compound; symmetry; theory; result; expt.
Rh2FeGa; I4/mmm; r2SCAN; "theoretical density 10.25 g/cm3; decomposition energy (negative if stable) -30 meV atom⁻¹; atomization energy per atom 5.15 eV per atom; total density of states (TDOS) at E_F 0.49 per eV per atom"; -
NaIr2Si2; I4/mmm; r2SCAN; "theoretical density 9.48 g/cm3; decomposition energy (negative if stable) -46 meV atom⁻¹; atomization energy per atom 5.60 eV per atom; total density of states (TDOS) at E_F 0.45 per eV per atom"; -
TbGeSe3; R-3; r²SCAN+D4; "theoretical density 5.60 g/cm3; decomposition energy (negative if stable) 30 meV atom⁻¹"; -
LiTi3O4; Amm2; r2SCAN; "theoretical density 4.84 g/cm3; decomposition energy (negative if stable) 74 meV atom⁻¹; atomization energy per atom 6.14 eV per atom; total density of states (TDOS) at E_F 0.22 per eV per atom"; -
KHg2GaS4; I222; r²SCAN+rVV10; "theoretical density 5.25 g/cm3; decomposition energy (negative if stable) 25 meV atom⁻¹; atomization energy per atom 2.94 eV per atom"; -
niobium triselenide; P2_1/m; r²SCAN+rVV10; "theoretical density 6.30 g/cm3; decomposition energy (negative if stable) -23 meV atom⁻¹; atomization energy per atom 4.52 eV per atom; total density of states (TDOS) at E_F 0.17 per eV per atom"; NbSe3 (monoclinic, Pm): density = 6.406 g/cm³
GdSc23Te12S24; Pmm2; r²SCAN+rVV10; "theoretical density 3.86 g/cm3; decomposition energy (negative if stable) 30 meV atom⁻¹; atomization energy per atom 5.35 eV per atom"; -
TbRu2P; Pnma; r2SCAN; "theoretical density 10.16 g/cm3; decomposition energy (negative if stable) 191 meV atom⁻¹; total density of states (TDOS) at E_F 0.85 per eV per atom"; -
MgZnO2; I-42d; r2SCAN; "theoretical density 4.28 g/cm3; decomposition energy (negative if stable) 69 meV atom⁻¹; atomization energy per atom 4.44 eV per atom"; -
Rb18Ti4O17; P-1; r2SCAN; "theoretical density 3.77 g/cm3; decomposition energy (negative if stable) 12 meV atom⁻¹; atomization energy per atom 4.18 eV per atom"; -
TlCaSn2N2; P-3m1; r²SCAN+rVV10; "theoretical density 7.48 g/cm3; atomization energy per atom 3.89 eV per atom; total density of states (TDOS) at E_F 0.137 per eV per atom"; -
Sc4As2O; I4/mmm; r2SCAN; "theoretical density 4.64 g/cm3; decomposition energy (negative if stable) 134 meV atom⁻¹; atomization energy per atom 5.26 eV per atom; total density of states (TDOS) at E_F 0.55 per eV per atom"; -
OsB2; P63/mmc; r2SCAN; "theoretical density 12.97 g/cm3; decomposition energy (negative if stable) 13 meV atom⁻¹; atomization energy per atom 7.01 eV per atom; total density of states (TDOS) at E_F 0.31 per eV per atom"; OsB2 (orthorhombic, Pmmn): density = 12.83 g/cm³ (theoretical density)
Magnéli phase V6O11; -; r²SCAN+U; "theoretical density 4.65 g/cm3; decomposition energy (negative if stable) 0 meV atom⁻¹"; -
MgZrCl6; P-31c; r2SCAN; "theoretical density 2.52 g/cm3; decomposition energy (negative if stable) -10 meV atom⁻¹; atomization energy per atom 4.01 eV per atom"; -
YInHfS4; Cmcm; r2SCAN; "theoretical density 4.75 g/cm3; decomposition energy (negative if stable) 95 meV atom⁻¹; atomization energy per atom 5.17 eV per atom"; -